Simulation summary

crystal, space group, system, method, remark, result
arsenic dangling-bond site (2 Ga + 1 In back bonds) with extra H near the interface that Al2O3 forms with the (110) surface of In0.5Ga0.5As, -, "0.6 Å into the In0.5Ga0.5As from interface 1, the upper (110) face of In0.5Ga0.5As against Al2O3", HSE06, one site in one model, net spin magnetic moment in charge state +2 0.00 Bohr magnetons
zirconium oxide (ZrO2), Pca21, "polar orthorhombic structure, axes b < c < a, in shear on (001) along [100], other stresses relaxed", HSE06 on r²SCAN geometries, on a coarse k-mesh that may miss the band edges, energy gap Eg at the strain of maximum r2SCAN stress 5.51 eV
interstitial H near the interface of GeO2 on Ge(001), -, "2.5 Å into the Ge from interface 2, bonded to 1 O at charge +1, bonded to 1 Ge at charge -1", HSE06, one site in one model; includes a wider rearrangement of the stack; not converged with the cell's size; its depth differs with its charge; this method missed its lab check, U_eff (q = 0) -0.37 eV
α-aluminium oxide, R-3c, "H_i-Hf_Al associate, net spin 1 μB at charge +1 and 0 μB at charge 0", DD-r²SCAN, one charge is never the lowest (negative U), (1+/0) thermodynamic transition level above the valence band edge 4.22 eV; (1+/0) thermodynamic transition level below the conduction band edge 5.93 eV